DFT results

crystal & case & method & remark & result \\
\hline
H-passivated Ge(111) & reaction SnH4(g) + H* → SnH3* + H2(g) (exchange with a surface group; the two bonds swap partners) at a surface Ge atom, 1.25 nm² slab cell & r2SCAN+rVV10 & not checked against measurements & transition-state energy relative to the adsorbed state 1.61 eV; E$_{TS}$ relative to separated reactants 1.46 eV; energetic span of the reaction path, desorption included (largest rise from any state to a later one) 1.61 eV \\
amorphous Al$_{2}$O$_{3}$ with a surface OH density of 7.2 nm⁻² & surface Al atom (bonded to 4 O, and to C of the adsorbate; 1.5 Å below the adsorbate-free surface's top heavy atom) beside reacted AlMe3 (split into C2H6Al (on O) and CH3 (on Al)), surface coverage 0.90 nm⁻² & r2SCAN+rVV10 & one small patch, and a learned potential made the glass; the surface is metastable, as it has a lower form; other products may be lower & smallest bond length d(Al–O) 1.90 Å; longest Al–O bond 1.98 Å; d(Al–C_ads) 1.97 Å \\
monoclinic Ga$_{2}$O$_{3}$ & gallium-site vacancy ($\mathrm{V_{Ga}}$), on Ga bonded to 4 O at 1.84 Å on average, magnetization 3 μB per cell at charge +2 and 2 μB per cell at charge +1 & HSE06 + one-dimensional multiphonon theory & the same atoms are lower as another defect; the spin is unsure; the host also self-traps holes; the repulsion is overstated; such values missed their lab check badly, and real capture can be far faster & direct nonradiative multiphonon hole capture cross section at T = 300 K, initial charge state +1 8e-22 cm²; direct nonradiative multiphonon hole capture cross section at T = 150 K, initial charge state +1 3e-24 cm²; direct nonradiative multiphonon hole capture cross section at T = 450 K, initial charge state +1 1.2e-20 cm²; direct multiphonon hole capture coefficient at 300 K for the defect in charge state +1 4.9e-15 cm³/s; local Arrhenius activation energy of the cross-section for capturing a hole at charge +1, near 300 K 0.19 eV \\
NbI$_{4}$* on Si-terminated NbSi$_{2}$(10$\bar{1}$2) & - & detailed balance with unit sticking on rev-vdW-DF2 & this method missed its lab check on binding energies; the surface itself rearranges & base-10 logarithm of the desorption rate constant in s⁻¹ at 200 °C -25.1; base-10 logarithm of the desorption rate constant in s⁻¹ at 300 °C -17.5; base-10 logarithm of the desorption rate constant in s⁻¹ at 400 °C -12.2 \\
greenockite (CdS) & interstitial nickel atom ($\mathrm{Ni_{i}}$) & DD-RSH-CAM & a lower state may be missing; this method missed its lab check on levels & PL FWHM (300 K, hole capture, initial charge +1) 0.51 eV \\
gaseous Si(OH)(OtBu)3⁺ & doublet, cation of: tris(tert-butoxy)(hydroxy)silane & ωB97X-D3(BJ) & - & lowest Hirshfeld spin population on one tert-butoxo ligand 0.01; highest Hirshfeld spin population on one tert-butoxo ligand 0.94 \\
Mo(110) surface with a 1/2 ML (2×1) oxygen overlayer in threefold sites & Mo atom (bonded to 2 O and 2 Cl, and to O and Mo of the surface) of intact adsorbed MoO2Cl2, surface coverage 0.89 nm⁻² & r2SCAN ΔSCF on r2SCAN+rVV10 geometries & its lab check passed, but had no case like this; partly dissociated, with a bond stretched by over 18%; less sure for a transition metal in a compound & E$_{B}$(Mo 3d5/2) (E$_{F}$ = 0, calibrated to one experimental line) 229.84 eV; Mo 3d5/2 relative binding energy (substrate line set to zero) 1.95 eV; initial-state part of BE(Mo 3d5/2) − BE(substrate Mo 3d5/2) 2.19 eV; relaxation contribution to the Mo 3d5/2 chemical shift with respect to the substrate peak -0.24 eV \\
H⁺ attached to O at the 180° (100) DW in polar o-phase Hf$_{0.5}$Zr$_{0.5}$O$_{2}$ (Pca2_1) & with the tetragonal pattern reversed and the polar layers in register, cations ordered in planes that alternate along c, charge +1, defect at (0.25, 0.75, 0.25) of the non-polar parent's cell, 3-fold O site, one defect per 51 Å² of wall, wall moving with oxygen crossing the cation plane & LDA on r2SCAN+rVV10 geometries & not checked against measurements & intrinsic domain-wall motion barrier (no defect) for the same wall area 0.138 eV \\
SiOCH model surface of methylated a-SiO$_{2}$ (2.8 Si-CH$_{3}$/nm², 1.4 OH/nm²) & reaction OH* + pyrrole → NC4H4* + H2O, 1.45 nm² supercell, gas pressure 10 Pa & transition-state theory on optB88-vdW//r2SCAN+rVV10 & r2SCAN+rVV10 missed its lab check on sticking probabilities; one patch of a glass that a learned potential made; the slab may have a lower form & log10 of the net rate per site in s⁻¹ at 150 °C, ignoring competing reactions -14.6; log10 of the net rate per site in s⁻¹ at 250 °C, ignoring competing reactions -11.8; log10 of the net rate per site in s⁻¹ at 350 °C, ignoring competing reactions -10.0; log10 of the net rate per site in s⁻¹ at 450 °C, ignoring competing reactions -8.6 \\
a free-standing (100) film of 6 cation layers cut from rutile (P42/mnm) SnO2 & at -2% biaxial strain, bare & r2SCAN+rVV10 & not checked against measurements & mean cation–anion bond length in cation layer 1 (numbered from the surface, average of the two faces) 2.035 Å; mean cation–anion bond length in cation layer 2 (numbered from the surface, average of the two faces) 2.052 Å; mean cation–anion bond length in cation layer 3 (numbered from the surface, average of the two faces) 2.052 Å \\
monoclinic ZrO$_{2}$($\bar{1}$11), hydroxylated (4.5 bridging OH per nm²) & HfCl4 adsorbed on a full inhibitor layer of aniline (bound by aniline + OH* → C6H6N* + H2O; 2.3 per nm²), less one molecule per cell,, lateral cell area: 1.33 nm² & transition-state theory on rev-vdW-DF2//r2SCAN+rVV10 & not checked against measurements; with estimated vibrations & Arrhenius parameter E$_{a}$ of molecular desorption at 250 °C 2.32 eV; lg(k$_{des}$/s⁻¹), molecular desorption, T = 150 °C -10.4; lg(k$_{des}$/s⁻¹), molecular desorption, T = 250 °C -5.1; lg(k$_{des}$/s⁻¹), molecular desorption, T = 350 °C -1.5 \\
a-In–Ga–Zn–O with cation ratio In:Ga:Zn = 1:3:6 & O atom (neighbours Ga at 1.90 Å (which has 3 O), Zn at 1.96 Å (3 O), Zn at 2.02 Å (4 O), In at 2.31 Å (6 O); 2.3 Å from the defect) at an O vacancy holding one H (charge 0; as H on metal; the missing O was bonded to 2 In, 1 Ga and 1 Zn; nearest metals In at 1.9 Å, Zn at 2.0 Å, Ga at 2.6 Å, In at 2.6 Å and Zn at 3.0 Å) & DFT-r2SCAN & not checked against measurements; a learned potential made the glass; this form is never the stable one in HSE06 & ¹⁷O isotropic hyperfine coupling constant -56.7 MHz; ¹⁷O HFC tensor principal value of least magnitude -45.2 MHz; ¹⁷O hyperfine coupling A$_{yy}$ (intermediate-magnitude principal value) -45.3 MHz; principal ¹⁷O hyperfine coupling constant of largest magnitude -79.6 MHz \\
gas-phase dissociative electron attachment e⁻ + Zr(NH2)3(NMe2) → Zr(NH2)2(NMe2) + NH2⁻ & - & PBE0-D3(BJ)//ωB97X-D3(BJ) & not checked against measurements & thermodynamic threshold energy at 0 K 3.53 eV \\
the gas-phase reaction Al(CH3CH(CH3)O)I2 → AlHI2 + CH3C(CH3)O & - & ωB97M(2)//PBE0-D3(BJ) & the same calculation in ωB97M-V missed its lab check on main-group barriers; the saddle lies below the separated products & activation enthalpy ΔH‡ at 298 K, one step 123.6 kJ mol⁻¹ \\
the gas-phase dissociative ionization e⁻ + TiMeCl2 → TiMeCl + Cl⁺ + 2 e⁻ & - & B2GP-PLYP-D3(BJ)//ωB97X-D3(BJ) & not checked against measurements & thermodynamic threshold energy at 0 K 17.70 eV \\
pristine Cu(100) & ordered monolayer of the phosphonic acid C4H11O3P (R-PO(OH)2 → RPO3H* + ½ H2, R = butyl), surface density 5.26 molecules per nm², 2 in each cell & r2SCAN+rVV10 on rev-vdW-DF2 geometries & not checked against measurements; a proton has passed between the heads, so the equation gives their average form & average reaction energy per adsorbate (uncoated surface and gas as reference, negative = favourable) -2.27 eV \\
the aqueous cleavage of the Si-Si bond of Si(OH)3-SiH3 (a cluster model of silicon) by HF & 3 further explicit waters, etchant at 1 mol/L, associative path & ωB97M-V/SMD//B3LYP-D4 & this method missed its lab check & E$_{elec}$(RC) rel. to isolated reactants -33.7 kJ mol⁻¹; relative electronic energy of TS1 (Si–F formation and 2 H transfers, separated reactants taken as zero) -5.9 kJ mol⁻¹; electronic energy of INT (adduct) relative to infinitely separated reactants -30.8 kJ mol⁻¹; electronic energy of the second transition state relative to the separated reactants (Si-Si breaks and 3 H transfers) 20.6 kJ/mol; relative electronic energy of the product complex (separated reactants set to zero) -165.9 kJ mol⁻¹ \\
amorphous Si3N4 with 4.3 NH2 and 4.3 NH per nm² & reaction Ru(PhEt)(Et-chd) → Ru(PhEt)* + Et-chd (Ru(PhEt)(Et-chd) = (1-ethyl-1,4-cyclohexadiene)(ethylbenzene)ruthenium) at a full inhibitor layer of acetylacetone (enol) (bound by Hacac + NH2* → C5H7O2* + NH3; 3.4 per nm²), 1.16 nm² cell & optB88-vdW//r2SCAN+rVV10 & not checked against measurements; crowded by its periodic images; from a constrained structure, not a true saddle; its edge-sharing tetrahedra may be unusually reactive; one patch of a glass that a learned potential made; the slab has a lower form & ΔE‡ (from the adsorbed state) 5.71 eV \\
Si(001)-(2×1) surface terminated with hydrogen except at the reaction site & band of the symmetric Si-H stretch of SiH2 bonded to Ge and Si (one mode per cell) at the reacting site after the step Si2H6(g) → Si2H5* + H* (at the two atoms of one dimer (bare Si and bare Ge)), lateral cell size 2.4 nm² & rev-vdW-DF2 & not checked against measurements; the product may have lower forms & surface-normal component of the infrared intensity per cell 3.5 km/mol \\
TiN(100) (clean surface) & reaction [C4H7O]* + Ru(chd)(CO)3 → [C4H7O]Ru(chd)(CO)2* + CO (Ru(chd)(CO)3 = tricarbonyl(1,3-cyclohexadiene)ruthenium) at a full inhibitor layer of butanal (bound by butanal → C4H7O* + ½ H2; 5.6 per nm²), less one molecule per cell,, 1.78 nm² supercell, gas pressure 10 Pa & transition-state theory on rev-vdW-DF2//r2SCAN+rVV10 & not checked against measurements; its electronic state is in doubt; with estimated vibrations & log10 of the net rate per site in s⁻¹ at 150 °C, ignoring competing reactions -30.2; log10 of the net rate per site in s⁻¹ at 250 °C, ignoring competing reactions -25.0; log10 of the net rate per site in s⁻¹ at 350 °C, ignoring competing reactions -21.4 \\
gas-phase dissociative electron attachment e⁻ + Ta(NtBu)Br2 → TaBr2 + NtBu⁻ & - & B2GP-PLYP-D3(BJ)//ωB97X-D3(BJ) & not checked against measurements; a ground state's spin is unsure & thermodynamic threshold energy at 0 K 6.32 eV \\
amorphous In-Ga-Zn oxide (In:Ga:Zn = 4:2:3) & In atom (bonded to 5 O; 2.25 Å from the defect) at an O vacancy holding one H (charge +1; as H on metal; the missing O was bonded to 3 In; nearest metals In at 2.0 Å, In at 2.2 Å, In at 2.2 Å, Ga at 3.0 Å and Zn at 3.1 Å) & DFT-r2SCAN & not checked against measurements; a learned potential made the glass; without the cell's charged background, about 0.2 eV higher per unit of positive charge; with the core hole its sign may differ & initial-state contribution to the In 1s binding energy shift from the average over In atoms in the defect-free film 0.64 eV; initial-state chemical shift of the In 1s XPS binding energy from the same atom's defect-free value 0.64 eV \\
bare Ru(0001) surface & HfCl4 adsorbed on a full inhibitor layer of butylamine (bound by BuNH2 → C4H10N* + ½ H2; 2.5 per nm²), less one molecule per cell,, lateral cell area: 1.57 nm² & rev-vdW-DF2//r2SCAN+rVV10 & not checked against measurements & molecular E$_{ads}$, negative for exothermic adsorption -2.54 eV \\
polar o-HfO$_{2}$ with 6.25% of the cations replaced by Ba and 3.12% of the O sites left vacant as compensation & σ = 0, Hf$_{30}$Ba$_{2}$O$_{62}$ SQS (one configuration), homogeneous P reversal through Pbcm, O anions traversing the metal planes & r2SCAN+rVV10 & this method missed its lab check; real films switch at far lower fields & intrinsic coercive field from the maximum slope of the switching path, forward 17.7 MV/cm; backward intrinsic coercive field (maximum-slope estimate from the switching path) 17.8 MV/cm \\
isolated TiO$_{2}$(001) slab of 6 cation layers cleaved from bulk anatase (I41/amd) & without adsorbed species & PBEsol on r2SCAN+rVV10 geometries & not checked against measurements & surface energy (mean of both faces) 1.10 J/m²; unsigned vacuum potential jump ΔV$_{vac}$ between opposite faces 0.00 eV \\
amorphous InGaZnO$_{4}$ & Zn atom (neighbours O at 1.98, 2.00, 2.03, 2.10 and 2.40 Å; nearest metal Ga at 2.88 Å; 4.21 Å from the defect) at an O vacancy holding two H (charge +1; as two H on metals; the missing O was bonded to 2 In, 1 Ga and 1 Zn; nearest metals In at 2.1 Å, Zn at 2.2 Å, Ga at 2.3 Å, In at 2.7 Å and Zn at 3.1 Å) & DFT-r2SCAN & a learned potential made the glass; the structure isn't a minimum in HSE06; the isotropic part lacks core polarization; this form is never the stable one in HSE06 & isotropic ⁶⁷Zn hyperfine coupling constant 11.2 MHz; smallest-magnitude principal component of the zinc-67 hyperfine interaction 8.7 MHz; principal value of A(⁶⁷Zn) with the second-largest magnitude 10.0 MHz; ⁶⁷Zn hyperfine principal value (largest in magnitude) 14.9 MHz \\
Hf-doped wurtzite Al$_{0.75}$Sc$_{0.25}$N with Hf on 12.5% of cation sites and charge-compensating vacancies on 4.17% of cation sites & unstressed, disorder represented by a single Al$_{28}$Sc$_{12}$Hf$_{6}$N$_{48}$ quasirandom cell & r2SCAN+rVV10 & this method missed its lab check & high-frequency dielectric constant perpendicular to the c axis 5.19; electronic contribution-only relative permittivity ε$_{∞}$,33, 3 ∥ c 5.49 \\
bare monoclinic HfO$_{2}$($\bar{1}$11) slab & one impact of a neutral 35 eV Ar atom, incident along the normal, aimed at a point 0.1 Å from the highest Hf atom, on a line that passes 1.69 Å from O at the top and 0.10 Å from Hf 0.9 Å below the top, slab at 0 K & r2SCAN molecular dynamics & one trajectory, not a mean & kinetic energy of the atoms remaining in or on the target in the last MD frame (191 fs) 7.54 eV; change in potential energy ΔU at the end of the trajectory, t = 191 fs 11.18 eV; dissipated energy E$_{diss}$ from damping that mimics the surrounding solid (end of run, 191 fs) 1.17 eV \\
rutile-structured TiO$_{2}$ with 2 gallium substituted for titanium and 1 missing oxygen atom per 8 formula units & most stable configuration found, (110)-oriented film pseudomorphic on RuO$_{2}$, P1 symmetry & r2SCAN+rVV10 & not checked against measurements; for one orientation of the dopants & strain energy with respect to the stress-free structure 61.4 meV per formula unit; mean in-plane stress σ$_{∥}$ (tension positive) 3.1 GPa; in-plane lattice-mismatch strain via basal parameter a (negative if compressive) -2.50 %; film in-plane strain set through cell parameter c (positive in tension) 4.45 % \\
β-Ga$_{2}$O$_{3}$ (space group C2/m) doped with 1.6×10²¹ cm⁻³ Nb (4.17% substitution on the Ga sublattice) & neutral dopant in a periodic supercell, site coordinated by 6 O, undoped r2SCAN lattice parameters, C$_{s}$ site symmetry, without SOC & LAK on r2SCAN geometries & not checked against measurements; dopant states pin the Fermi level, so the carrier count is an estimate & total moment μ$_{tot}$ per dopant 1.78 μ_B; μ(Nb) 1.36 μ_B; magnetic moment on the nearest neighbors of Nb 0.04 μ_B \\
2L MoSe$_{2}$ (R-type, AbA BcB → AbA CaC sliding) & layers pressed together at 1 GPa, registry given from bottom to top, anions as capital letters & optB86b-vdW & not checked against measurements & lattice parameter fixed to that of the isolated monolayer 3.291 Å; change in the electrostatic potential step (top vacuum minus bottom vacuum) 131.0 mV; switchable out-of-plane polarization P_2D (half the absolute change in dipole per area) 0.580 pC/m; 2D elastic stiffness constant C$_{11}$ of the monolayer 116.4 N/m; 2D elastic stiffness constant C$_{12}$ of the monolayer 25.3 N/m \\
reaction Ru(CO)$_{4}$(OH$_{2}$)(g) → Ru(CO)$_{3}$(OH$_{2}$)(g) + CO(g) & - & B2GP-PLYP-D3(BJ)//ωB97X-D3(BJ) & not checked against measurements & BDE(0 K) 1.05 eV \\